Within r2SCAN+rVV10, SbSe2 (No. 36) is found to have a formation energy of -0.2 eV per atom.